{"compound": "cubic SrMgAlTaO6", "space_group": "F-43m", "method": "revPBE", "remark": "doubtful: it includes the strain energy of another functional's geometry", "enthalpy of mixing ΔH_mix from the Fm-3m end members Sr2AlTaO6 and Mg2AlTaO6 [meV/atom]": 10.02}